{"compound": "PdCuSb2", "space_group": "P-3m1, no. 164", "method": "SevenNet-l3i5 (machine-learned potential)", "elastic constant C44 [GPa]": 32.06, "VRH Poisson's ratio": 0.371, "speed of sound (longitudinal, polycrystalline) [km s⁻¹]": 3.861, "transverse elastic wave velocity in the polycrystal [km s⁻¹]": 1.749, "θD from elastic constants [K]": 215.3}
{"compound": "LaTiP2", "space_group": "R-3m, no. 166", "method": "PET-OMAD-S (machine-learned potential)", "elastic constant C44 [GPa]": 82.77, "VRH Poisson's ratio": 0.258, "speed of sound (longitudinal, polycrystalline) [km s⁻¹]": 5.761, "transverse elastic wave velocity in the polycrystal [km s⁻¹]": 3.292, "θD from elastic constants [K]": 402.3}
{"compound": "La2CuZnAl6", "space_group": "P4mm", "method": "PET-OMat-S (machine-learned potential)", "elastic constant C44 [GPa]": 61.69, "VRH Poisson's ratio": 0.233, "speed of sound (longitudinal, polycrystalline) [km s⁻¹]": 5.489, "transverse elastic wave velocity in the polycrystal [km s⁻¹]": 3.239, "θD from elastic constants [K]": 392.6}
{"compound": "Ca2BiI", "space_group": "R-3m, no. 166", "method": "PET-OMAD-S (machine-learned potential)", "elastic constant C44 [GPa]": 13.57, "VRH Poisson's ratio": 0.268, "speed of sound (longitudinal, polycrystalline) [km s⁻¹]": 2.930, "transverse elastic wave velocity in the polycrystal [km s⁻¹]": 1.649, "θD from elastic constants [K]": 168.2}
{"compound": "TaW5Mo2", "space_group": "I4/mmm, no. 139", "method": "EAM (force field)", "elastic constant C44 [GPa]": 137.0, "VRH Poisson's ratio": 0.291, "speed of sound (longitudinal, polycrystalline) [km s⁻¹]": 5.242, "transverse elastic wave velocity in the polycrystal [km s⁻¹]": 2.843, "θD from elastic constants [K]": 374.2}
{"compound": "Ba2SrB2O6", "space_group": "R-3m", "method": "PET-OMAD-S (machine-learned potential)", "elastic constant C44 [GPa]": 25.72, "VRH Poisson's ratio": 0.313, "speed of sound (longitudinal, polycrystalline) [km s⁻¹]": 5.062, "transverse elastic wave velocity in the polycrystal [km s⁻¹]": 2.642, "θD from elastic constants [K]": 359.2}
{"compound": "Cu2Ni3Sn2", "space_group": "R-3m", "method": "MACE-MPA-0 (machine-learned potential)", "elastic constant C44 [GPa]": 13.47, "VRH Poisson's ratio": 0.395, "speed of sound (longitudinal, polycrystalline) [km s⁻¹]": 4.048, "transverse elastic wave velocity in the polycrystal [km s⁻¹]": 1.687, "θD from elastic constants [K]": 233.3}
{"compound": "CaNiZnAl2", "space_group": "I4mm, no. 107", "method": "PET-OMat-S (machine-learned potential)", "elastic constant C44 [GPa]": 37.37, "VRH Poisson's ratio": 0.315, "speed of sound (longitudinal, polycrystalline) [km s⁻¹]": 5.254, "transverse elastic wave velocity in the polycrystal [km s⁻¹]": 2.732, "θD from elastic constants [K]": 345.8}
{"compound": "Zn2GaAl3O8", "space_group": "R-3m", "method": "PET-MAD-S 1.6 (machine-learned potential)", "elastic constant C44 [GPa]": 86.68, "VRH Poisson's ratio": 0.279, "speed of sound (longitudinal, polycrystalline) [km s⁻¹]": 8.050, "transverse elastic wave velocity in the polycrystal [km s⁻¹]": 4.460, "θD from elastic constants [K]": 694.8}
{"compound": "Nb2MoAu2", "space_group": "I4/mmm, no. 139", "method": "MACE-MPA-0 (machine-learned potential)", "elastic constant C44 [GPa]": 63.06, "VRH Poisson's ratio": 0.341, "speed of sound (longitudinal, polycrystalline) [km s⁻¹]": 4.246, "transverse elastic wave velocity in the polycrystal [km s⁻¹]": 2.087, "θD from elastic constants [K]": 269.3}
{"compound": "WPd3", "space_group": "P63/mmc, no. 194", "method": "PET-OMat-S (machine-learned potential)", "elastic constant C44 [GPa]": 62.99, "VRH Poisson's ratio": 0.344, "speed of sound (longitudinal, polycrystalline) [km s⁻¹]": 4.879, "transverse elastic wave velocity in the polycrystal [km s⁻¹]": 2.381, "θD from elastic constants [K]": 321.6}
{"compound": "Ru3ZnSi2", "space_group": "P4/mmm, no. 123", "method": "PET-MAD-S 1.6 (machine-learned potential)", "elastic constant C44 [GPa]": 105.2, "VRH Poisson's ratio": 0.278, "speed of sound (longitudinal, polycrystalline) [km s⁻¹]": 6.215, "transverse elastic wave velocity in the polycrystal [km s⁻¹]": 3.447, "θD from elastic constants [K]": 490.4}
{"compound": "MgCdZn2Te4", "space_group": "P-42m, no. 111", "method": "SevenNet-0 (machine-learned potential)", "elastic constant C44 [GPa]": 16.38, "VRH Poisson's ratio": 0.355, "speed of sound (longitudinal, polycrystalline) [km s⁻¹]": 3.285, "transverse elastic wave velocity in the polycrystal [km s⁻¹]": 1.558, "θD from elastic constants [K]": 163.8}
{"compound": "Ta4Rh4Ga2BiSb", "space_group": "I-4, no. 82", "method": "PET-MAD-S 1.6 (machine-learned potential)", "elastic constant C44 [GPa]": 81.07, "VRH Poisson's ratio": 0.314, "speed of sound (longitudinal, polycrystalline) [km s⁻¹]": 4.809, "transverse elastic wave velocity in the polycrystal [km s⁻¹]": 2.506, "θD from elastic constants [K]": 314.3}
{"compound": "BaSr2As2", "space_group": "P-3m1, no. 164", "method": "DFT (PBEsol)", "elastic constant C44 [GPa]": 26.60, "highest Γ-point phonon frequency of the simulation cell [cm^-1]": 156.1, "VRH Poisson's ratio": 0.292, "speed of sound (longitudinal, polycrystalline) [km s⁻¹]": 3.411, "transverse elastic wave velocity in the polycrystal [km s⁻¹]": 1.848, "θD from elastic constants [K]": 187.5}
{"compound": "AgCuSn2", "space_group": "P4/mmm, no. 123", "method": "DFT (PBEsol)", "elastic constant C44 [GPa]": -2.24}